| Crystal | System | Theory | Remark | Core-level Hf 4f7/2 binding energy (from the vacuum level of the adsorbate-free surface, calibrated to one measured line) [eV] |
|---|---|---|---|---|
| am-HfO2 with a surface OH concentration of 6.7 per nm² | surface Hf atom (bonded to 6 O, and to Cl of the adsorbate; 1.4 Å below the adsorbate-free surface's top heavy atom) beside reacted HCl (split into Cl (on Hf) and H (on O)), coverage 0.84 per nm² | HSE06 ΔSCF on r²SCAN+rVV10 geometries | its lab check passed, but had no case like this; one small patch, and a learned potential made the glass; its calibration, in a metal, may not carry over; other products may be lower; less sure for a transition metal in a compound | 21.56 |